DFT results

According to LDA (VWN), NaAc2OsSe6 (space group Fm-3m, no. 225) has an electronic density of states near the Fermi level (within about 0.2 eV) of 0.948 states/eV per atom.
According to DFT-r2SCAN, Cu3Ag2In (space group C2, no. 5) (on the lattice of Ag2Au3In) has an electronic density of states near the Fermi level (within about 0.2 eV) of 0.321 states/eV per atom.
At the SCAN level, SnGeCSi5 (space group P222) (+1.5% uniaxial strain along [001]) shows an electronic density of states near the Fermi level (within about 0.2 eV) of 0.112 states/eV per atom.
According to DFT-PBEsol, CoPtPd2 (space group Pmmm, no. 47) has an electronic density of states near the Fermi level (within about 0.2 eV) of 1.167 states/eV per atom, an average Fermi velocity of 3.003 10⁵ m/s, a degree of spin polarisation around EF of -48.30 %, a shear modulus (VRH average) of 87.49 GPa, a polycrystalline Young's modulus (Hill) of 232.6 GPa and a largest local spin magnetic moment μ_spin of 2.073 Bohr magnetons.
According to AM05, Al2B2NAs3 (space group Amm2, no. 38) has an electronic density of states near the Fermi level (within about 0.2 eV) of 0.136 states/eV per atom.
According to MS1, ZnPb4SeTe4 (space group Imm2) (on the lattice of ZnHg4SeTe4) has an electronic density of states near the Fermi level (within about 0.2 eV) of 0.157 states/eV per atom.
At the DFT-PBEsol level, Hf2SnO (space group Cc, no. 9) (remark: doubtful: it relaxed to a cell whose proportions differ from the given one's by over 8%) shows an electronic density of states near the Fermi level (within about 0.2 eV) of 0.277 states/eV per atom, a shear modulus (VRH average) of 49.59 GPa, a polycrystalline Young's modulus (Hill) of 132.7 GPa, a polycrystalline Poisson's ratio ν (Hill average) of 0.338, an aggregate compressional wave velocity VP of 4.205 km s⁻¹ and a S-wave velocity of the polycrystalline material of 2.081 km s⁻¹.
According to DFT-r2SCAN, IrPt5 (space group C2/m, no. 12) (at 12 GPa) has an electronic density of states near the Fermi level (within about 0.2 eV) of 1.411 states/eV per atom.